First-principles data

Task: estimate the r2SCAN result for Ba3CrO6 (Cmc21).
Answer: root mean square displacement (RMSD) of O along the crystallographic a axis at 298 K 0.156 Å, rms displacement of O along the b axis at 298 K 0.150 Å and rms displacement of O along c at 298 K 0.155 Å

Task: estimate the r2SCAN result for Y3RuO7 (C222_1).
Answer: root mean square displacement (RMSD) of Y along the crystallographic a axis at 298 K 0.084 Å, rms displacement of Y along the b axis at 298 K 0.070 Å, rms displacement of Y along c at 298 K 0.064 Å, root mean square displacement (RMSD) of Ru along the crystallographic a axis at 298 K 0.060 Å, rms displacement of Ru along the b axis at 298 K 0.053 Å and rms displacement of Ru along c at 298 K 0.051 Å

Task: estimate the r2SCAN result for Nd4MnOSe6 (P63mc).
Answer: rms displacement of Se along c at 298 K 0.103 Å and rms displacement of Se perpendicular to c at 298 K 0.109 Å

Task: estimate the r2SCAN result for Sr3Cu2Fe2O5Se2 (I4/mmm).
Answer: rms displacement of Sr along c at 298 K 0.103 Å, rms displacement of Sr perpendicular to c at 298 K 0.088 Å, rms displacement of Cu along c at 298 K 0.125 Å, rms displacement of Cu perpendicular to c at 298 K 0.142 Å, rms displacement of Fe along c at 298 K 0.072 Å and rms displacement of Fe perpendicular to c at 298 K 0.072 Å

Q: What does r2SCAN give for SrNiSi3 (I4mm)?
A: The rms displacement of Sr along c at 298 K is 0.079 Å, the rms displacement of Sr perpendicular to c at 298 K is 0.076 Å, the rms displacement of Ni along c at 298 K is 0.070 Å, the rms displacement of Ni perpendicular to c at 298 K is 0.072 Å, the rms displacement of Si along c at 298 K is 0.075 Å and the rms displacement of Si perpendicular to c at 298 K is 0.087 Å.

Q: What does r²SCAN+rVV10 give for C4H12N2NiO6S2 (P21/c)?
A: The root mean square displacement (RMSD) of O along the crystallographic a axis at 298 K is 0.125 Å, the rms displacement of O along the b axis at 298 K is 0.145 Å, the rms displacement of O along c at 298 K is 0.125 Å, the root mean square displacement (RMSD) of S along the crystallographic a axis at 298 K is 0.097 Å, the rms displacement of S along the b axis at 298 K is 0.115 Å and the rms displacement of S along c at 298 K is 0.104 Å.

Q: What does r²SCAN+rVV10 give for ZnIn4P4S (R3m)?
A: The rms displacement of Zn along c at 298 K is 0.100 Å, the rms displacement of Zn perpendicular to c at 298 K is 0.132 Å, the rms displacement of In along c at 298 K is 0.104 Å, the rms displacement of In perpendicular to c at 298 K is 0.101 Å, the rms displacement of P along c at 298 K is 0.096 Å and the rms displacement of P perpendicular to c at 298 K is 0.096 Å.

Q: What does r2SCAN give for Ga2SiS (I-42d)?
A: The rms displacement of Ga along c at 298 K is 0.098 Å, the rms displacement of Ga perpendicular to c at 298 K is 0.098 Å, the rms displacement of Si along c at 298 K is 0.090 Å, the rms displacement of Si perpendicular to c at 298 K is 0.091 Å, the rms displacement of S along c at 298 K is 0.088 Å and the rms displacement of S perpendicular to c at 298 K is 0.088 Å.

Task: estimate the r²SCAN+rVV10 result for Ba2CaAl2As4 (C2/m).
Answer: root mean square displacement (RMSD) of Ba along the crystallographic a axis at 298 K 0.106 Å, rms displacement of Ba along the b axis at 298 K 0.106 Å, rms displacement of Ba along c at 298 K 0.110 Å, root mean square displacement (RMSD) of Ca along the crystallographic a axis at 298 K 0.102 Å, rms displacement of Ca along the b axis at 298 K 0.094 Å and rms displacement of Ca along c at 298 K 0.096 Å

Q: What does r2SCAN give for BaBiMgF7 (P2_1/c)?
A: The root mean square displacement (RMSD) of Ba along the crystallographic a axis at 298 K is 0.121 Å, the rms displacement of Ba along the b axis at 298 K is 0.098 Å, the rms displacement of Ba along c at 298 K is 0.116 Å, the root mean square displacement (RMSD) of Bi along the crystallographic a axis at 298 K is 0.099 Å, the rms displacement of Bi along the b axis at 298 K is 0.087 Å and the rms displacement of Bi along c at 298 K is 0.099 Å.

Q: What does r2SCAN give for Cu3VTe3S (R3m)?
A: The rms displacement of S along c at 298 K is 0.098 Å and the rms displacement of S perpendicular to c at 298 K is 0.103 Å.

Task: estimate the r²SCAN+U result for ZnMnWO6 (P4_2nm).
Answer: rms displacement of O along c at 298 K 0.068 Å and rms displacement of O perpendicular to c at 298 K 0.074 Å

Q: What does r2SCAN give for Ga2TiO5 (C2/c)?
A: The root mean square displacement (RMSD) of Ga along the crystallographic a axis at 298 K is 0.067 Å, the rms displacement of Ga along the b axis at 298 K is 0.068 Å, the rms displacement of Ga along c at 298 K is 0.073 Å, the root mean square displacement (RMSD) of Ti along the crystallographic a axis at 298 K is 0.084 Å, the rms displacement of Ti along the b axis at 298 K is 0.068 Å and the rms displacement of Ti along c at 298 K is 0.088 Å.

Task: estimate the r2SCAN result for Ba2SnOF6 (Cc).
Answer: root mean square displacement (RMSD) of Ba along the crystallographic a axis at 298 K 0.097 Å, rms displacement of Ba along the b axis at 298 K 0.095 Å, rms displacement of Ba along c at 298 K 0.091 Å, root mean square displacement (RMSD) of Sn along the crystallographic a axis at 298 K 0.080 Å, rms displacement of Sn along the b axis at 298 K 0.082 Å and rms displacement of Sn along c at 298 K 0.068 Å

Q: What does r2SCAN give for HoMoO4F (P2_1/c)?
A: The root mean square displacement (RMSD) of Ho along the crystallographic a axis at 298 K is 0.073 Å, the rms displacement of Ho along the b axis at 298 K is 0.077 Å, the rms displacement of Ho along c at 298 K is 0.068 Å, the root mean square displacement (RMSD) of Mo along the crystallographic a axis at 298 K is 0.077 Å, the rms displacement of Mo along the b axis at 298 K is 0.068 Å and the rms displacement of Mo along c at 298 K is 0.074 Å.

Task: estimate the r²SCAN+rVV10 result for SrCaMgSbAs (Cmc2_1).
Answer: root mean square displacement (RMSD) of Sr along the crystallographic a axis at 298 K 0.101 Å, rms displacement of Sr along the b axis at 298 K 0.105 Å, rms displacement of Sr along c at 298 K 0.136 Å, root mean square displacement (RMSD) of Ca along the crystallographic a axis at 298 K 0.099 Å, rms displacement of Ca along the b axis at 298 K 0.122 Å and rms displacement of Ca along c at 298 K 0.098 Å

Task: estimate the r²SCAN+U result for SrCoAs2O7 (P2_1/c).
Answer: root mean square displacement (RMSD) of Sr along the crystallographic a axis at 298 K 0.083 Å, rms displacement of Sr along the b axis at 298 K 0.095 Å, rms displacement of Sr along c at 298 K 0.096 Å, root mean square displacement (RMSD) of Co along the crystallographic a axis at 298 K 0.088 Å, rms displacement of Co along the b axis at 298 K 0.083 Å and rms displacement of Co along c at 298 K 0.083 Å

Task: estimate the r2SCAN result for La2Cu2O2SeS (P4mm).
Answer: rms displacement of Se along c at 298 K 0.099 Å, rms displacement of Se perpendicular to c at 298 K 0.094 Å, rms displacement of S along c at 298 K 0.098 Å and rms displacement of S perpendicular to c at 298 K 0.102 Å

Q: What does r²SCAN+U give for Ba2FeInO5 (Imma)?
A: The root mean square displacement (RMSD) of In along the crystallographic a axis at 298 K is 0.061 Å, the rms displacement of In along the b axis at 298 K is 0.082 Å, the rms displacement of In along c at 298 K is 0.061 Å, the root mean square displacement (RMSD) of O along the crystallographic a axis at 298 K is 0.113 Å, the rms displacement of O along the b axis at 298 K is 0.100 Å and the rms displacement of O along c at 298 K is 0.103 Å.

Q: What does r2SCAN give for bismuth orthoniobate (P-1)?
A: The root mean square displacement (RMSD) of O along the crystallographic a axis at 298 K is 0.095 Å, the rms displacement of O along the b axis at 298 K is 0.095 Å and the rms displacement of O along c at 298 K is 0.098 Å.

Q: What does r2SCAN give for monoclinic Cu2GeS3 (Cc)?
A: The root mean square displacement (RMSD) of Cu along the crystallographic a axis at 298 K is 0.120 Å, the rms displacement of Cu along the b axis at 298 K is 0.118 Å, the rms displacement of Cu along c at 298 K is 0.120 Å, the root mean square displacement (RMSD) of Ge along the crystallographic a axis at 298 K is 0.085 Å, the rms displacement of Ge along the b axis at 298 K is 0.086 Å and the rms displacement of Ge along c at 298 K is 0.088 Å.

Task: estimate the r2SCAN result for chromium aluminium carbide MAX phase.
Answer: rms displacement of Cr along c at 298 K 0.055 Å, rms displacement of Cr perpendicular to c at 298 K 0.054 Å, rms displacement of Al along c at 298 K 0.063 Å, rms displacement of Al perpendicular to c at 298 K 0.073 Å, rms displacement of C along c at 298 K 0.067 Å and rms displacement of C perpendicular to c at 298 K 0.059 Å

Task: estimate the r2SCAN result for Zn2GaPN4 (I-4).
Answer: rms displacement of N along c at 298 K 0.063 Å and rms displacement of N perpendicular to c at 298 K 0.061 Å

Q: What does r²SCAN+U give for beta-chromic phosphate?
A: The root mean square displacement (RMSD) of O along the crystallographic a axis at 298 K is 0.071 Å, the rms displacement of O along the b axis at 298 K is 0.071 Å and the rms displacement of O along c at 298 K is 0.071 Å.

Task: estimate the r2SCAN result for Na2MgCl4 (Pbam).
Answer: root mean square displacement (RMSD) of Na along the crystallographic a axis at 298 K 0.145 Å, rms displacement of Na along the b axis at 298 K 0.197 Å, rms displacement of Na along c at 298 K 0.138 Å, root mean square displacement (RMSD) of Mg along the crystallographic a axis at 298 K 0.127 Å, rms displacement of Mg along the b axis at 298 K 0.119 Å and rms displacement of Mg along c at 298 K 0.118 Å

Task: estimate the r2SCAN result for Cs2LiNd(BO3)2 (Pbcm).
Answer: root mean square displacement (RMSD) of Nd along the crystallographic a axis at 298 K 0.076 Å, rms displacement of Nd along the b axis at 298 K 0.085 Å, rms displacement of Nd along c at 298 K 0.084 Å, root mean square displacement (RMSD) of B along the crystallographic a axis at 298 K 0.094 Å, rms displacement of B along the b axis at 298 K 0.096 Å and rms displacement of B along c at 298 K 0.092 Å

Task: estimate the r2SCAN result for CaTi2SnO6 (Amm2).
Answer: root mean square displacement (RMSD) of Sn along the crystallographic a axis at 298 K 0.080 Å, rms displacement of Sn along the b axis at 298 K 0.085 Å, rms displacement of Sn along c at 298 K 0.087 Å, root mean square displacement (RMSD) of O along the crystallographic a axis at 298 K 0.086 Å, rms displacement of O along the b axis at 298 K 0.083 Å and rms displacement of O along c at 298 K 0.102 Å

Task: estimate the r²SCAN+U result for monoclinic cobalt metagermanate.
Answer: root mean square displacement (RMSD) of O along the crystallographic a axis at 298 K 0.081 Å, rms displacement of O along the b axis at 298 K 0.081 Å and rms displacement of O along c at 298 K 0.077 Å

Task: estimate the r2SCAN result for AgAuTeS3 (P21/m).
Answer: root mean square displacement (RMSD) of Ag along the crystallographic a axis at 298 K 0.178 Å, rms displacement of Ag along the b axis at 298 K 0.168 Å, rms displacement of Ag along c at 298 K 0.115 Å, root mean square displacement (RMSD) of Au along the crystallographic a axis at 298 K 0.113 Å, rms displacement of Au along the b axis at 298 K 0.091 Å and rms displacement of Au along c at 298 K 0.097 Å

Task: estimate the r²SCAN+U result for SmMn(SeO3)2Cl (P-1).
Answer: root mean square displacement (RMSD) of Se along the crystallographic a axis at 298 K 0.096 Å, rms displacement of Se along the b axis at 298 K 0.087 Å, rms displacement of Se along c at 298 K 0.099 Å, root mean square displacement (RMSD) of Cl along the crystallographic a axis at 298 K 0.118 Å, rms displacement of Cl along the b axis at 298 K 0.119 Å and rms displacement of Cl along c at 298 K 0.116 Å

Task: estimate the r2SCAN result for CaLaMgAl2Si3O12(OH) (P2_1/m).
Answer: root mean square displacement (RMSD) of O along the crystallographic a axis at 298 K 0.076 Å, rms displacement of O along the b axis at 298 K 0.080 Å and rms displacement of O along c at 298 K 0.078 Å

Task: estimate the r2SCAN result for BaNiGe (Pnma).
Answer: root mean square displacement (RMSD) of Ge along the crystallographic a axis at 298 K 0.128 Å, rms displacement of Ge along the b axis at 298 K 0.086 Å and rms displacement of Ge along c at 298 K 0.104 Å